When Cu on Hf's site in HfSiO4 (space group I41/amd) (charge -2, spin 1/2, about C2v symmetry, nucleus: O with 1 Si at 1.62 Å, 1 Cu at 2.06 Å and 1 Hf at 2.19 Å, 2.06 Å from the atom with the most spin, mean of 2 alike) is calculated with HSE06 hybrid DFT, the oxygen-17 hyperfine interaction tensor eigenvalue closest to zero is -38.7 MHz, the ¹⁷O HFC principal value A_ii (second largest in magnitude) is -38.7 MHz, the ¹⁷O HFC principal value A_ii (greatest in magnitude) is -59.1 MHz and the core spin-polarisation contribution to A_iso(¹⁷O) is 4.38 MHz.

When Si_Hf-W_Hf in baddeleyite-type HfO₂ (charge 0, spin 1, about C1 symmetry, nucleus: O with 1 Si at 1.70 Å, 1 W at 2.36 Å and 2 Hf at 2.42 to 2.77 Å, 2.36 Å from the atom with the most spin) is calculated with HSE06 hybrid DFT, the oxygen-17 hyperfine interaction tensor eigenvalue closest to zero is -10.2 MHz, the ¹⁷O HFC principal value A_ii (second largest in magnitude) is -11.2 MHz, the ¹⁷O HFC principal value A_ii (greatest in magnitude) is -15.6 MHz and the core spin-polarisation contribution to A_iso(¹⁷O) is 0.58 MHz.